We ran DFT-r2SCAN on an N vacancy in a TiN(001)/amorphous HfO₂/TiN(001) stack with 5.2 more O per nm² (6-fold Ti-coordinated site in the electrode, 4.3 Å from interface 1, 8.6×10¹³ cm⁻²) (remark: one site in one model; includes another atom's leaving its site; includes a wider rearrangement of the stack; not checked against measurements) and found that its E_form (EF = electrode Fermi level, μ referenced to molecular N₂) is 2.39 eV.
We ran DFT-r2SCAN on interstitial H in a stack of orthorhombic Hf0.5Zr0.5O2 between TiN(111) electrodes with 5.6 more O per nm² (2.5 Å from the outermost atomic plane of the electrode at interface 1, 6.3×10¹³ cm⁻²) (remark: one site in one model; not checked against measurements) and found that its E_form (EF = electrode Fermi level, μ referenced to molecular H₂) is 0.23 eV.
We ran LAK on substitutional Cl_O in the a-Al₂O₃-based stack between Mo(110) electrodes, O excess 6.2 nm⁻² (3-fold Al-coordinated site in a-Al₂O₃, 8.7 Å from the electrode's outermost plane at interface 1, 8.9×10¹³ cm⁻²) (remark: one site in one model; includes a wider rearrangement of the stack; a lone defect's would differ; not checked against measurements) and found that its defect formation energy, EF set by the metal electrode, μ from the total energies of the Cl₂ and O₂ molecules is 4.55 eV.
We ran DFT-HSE06 on substitutional C_O in the a-HfO₂-based stack between W(110) electrodes, O excess 6.2 nm⁻² (interface 1, 1.0 Å from the electrode's outermost plane, site bonded to 1 Hf and 2 W, 8.8×10¹³ /cm²) (remark: one site in one model; not checked against measurements) and found that its defect formation energy with EF fixed at the electrode's Fermi level and graphite and O₂ molecules as reservoirs is 4.03 eV.
We ran LAK on oxygen vacancy in TiN(001)/monoclinic ZrO₂(010)/TiN(001) capacitor stack with 5.5 nm⁻² of additional oxygen (in m-ZrO₂, 4.6 Å from the outermost atomic plane of the electrode at interface 2, coordinated by 4 Zr, 9.2×10¹³ cm⁻²) (remark: one site in one model; only metastable here; not checked against measurements) and found that its E_form (EF = electrode Fermi level, μ referenced to molecular O₂) is 5.87 eV, its scavenging reaction energy, this site's O to an inner N site of the electrode with the N pushed interface-ward or into the interface, negative if favorable is 5.18 eV, its O scavenging energy, site to pre-existing electrode N vacancy (negative if favorable) is 1.14 eV and its ΔE for O transfer from this site to the nearest interface (negative = exothermic) is 3.91 eV.
When a V_O in a Ti₃AlC(001)-electrode stack of amorphous HfO₂ (4-fold Hf-coordinated site in a-HfO₂, 3.8 Å from the electrode's outermost plane at interface 1, 7.2×10¹³ cm⁻²) is calculated with DFT-HSE06 (remark: one site in one model; includes a false magnetism of the electrode; not checked against measurements), the E_form (EF = electrode Fermi level, μ referenced to molecular O₂) is 6.23 eV, the ΔE_scav for O from this site to an interstitial position in the bulk-like part of the electrode (< 0 favourable) is 2.00 eV, the O scavenging energy, site to pre-existing electrode C vacancy (negative if favorable) is 0.65 eV and the ΔE for O transfer from this site to the nearest interface (negative = exothermic) is 1.51 eV.
We ran DFT-PBEsol on C on O's site in a stack of amorphous SiO2 between Ru(0001) electrodes with 1.1 more O per nm² (1.1 Å from the electrode's outer plane at interface 1, at a site bonded to 1 Ru + 1 Si, 10.5×10¹³ per cm²) (remark: one site in one model; the defect moves or rebonds away from this site; not checked against measurements) and found that its defect formation energy with EF fixed at the electrode's Fermi level and graphite and O₂ molecules as reservoirs is 3.26 eV.
When interstitial H in a stack of amorphous HfO2 between Pt(111) electrodes (8.9 Å from the electrode's outer plane at interface 1, in the amorphous HfO2, 9.9×10¹³ per cm²) is calculated with DFT-HSE06 (remark: one site in one model; includes a wider rearrangement of the stack; run without spin; only one void was searched; not checked against measurements), the E_form (EF = electrode Fermi level, μ referenced to molecular H₂) is -0.80 eV.
We ran DFT-r2SCAN on interstitial O in a stack of orthorhombic Hf0.5Zr0.5O2 between W(001) electrodes (6.6 Å from the electrode's outer plane at interface 1, in the orthorhombic Hf0.5Zr0.5O2, 7.5×10¹³ per cm²) (remark: one site in one model; the defect moves or rebonds away from this site; includes a wider rearrangement of the stack; only one void was searched; not checked against measurements) and found that its E_form (EF = electrode Fermi level, μ referenced to molecular O₂) is -5.11 eV.
When an extra N atom at an interstitial site in an amorphous HfO₂ stack between TaN(001) electrodes, O-enriched by 4.8 per nm² (1.6 Å from the outermost atomic plane of the electrode at interface 1, 8.0×10¹³ cm⁻²) is calculated with DFT-PBEsol (remark: one site in one model; not checked against measurements), the E_form (EF = electrode Fermi level, μ referenced to molecular N₂) is 0.45 eV.
We ran LAK on interstitial O in a stack of amorphous SiO2 between Mo(110) electrodes with 1.8 more O per nm² (1.4 Å from the electrode's outer plane at interface 2, 8.9×10¹³ per cm²) (remark: one site in one model; includes a wider rearrangement of the stack; not checked against measurements) and found that its E_form (EF = electrode Fermi level, μ referenced to molecular O₂) is -4.24 eV.
When O-vacancy defect in a sandwich of Ru(0001), amorphous HfO₂ and Ru(0001) (3-fold Hf-coordinated site in a-HfO₂, 3.3 Å from the electrode's outermost plane at interface 1, 10.5×10¹³ cm⁻²) is calculated with DFT-PBEsol (remark: one site in one model; not checked against measurements), the E_form (EF = electrode Fermi level, μ referenced to molecular O₂) is 5.25 eV, the ΔE_scav for O from this site to an interstitial position in the bulk-like part of the electrode (< 0 favourable) is 6.04 eV and the ΔE for O transfer from this site to the nearest interface (negative = exothermic) is 1.63 eV.
When Cl at the position of one O atom in amorphous Al₂O₃ between Ru(0001) electrodes (interface 1, 2.0 Å from the electrode's outermost plane, site bonded to 2 Al and 1 Ru, 10.5×10¹³ /cm²) is calculated with DFT-PBEsol (remark: one site in one model; the defect moves or rebonds away from this site; not checked against measurements), the defect formation energy, EF set by the metal electrode, μ from the total energies of the Cl₂ and O₂ molecules is 1.20 eV.